Simulation summary

Crystal	Space group	Case	Theory	Valence band maximum below the vacuum level [eV]
monoclinic ordered Mg0.75Zn0.25O	Cm, No. 8	(11-1) facet, Mg2O2 termination above MgZnO2, from the bulk band edges	DFT-HSE06	6.3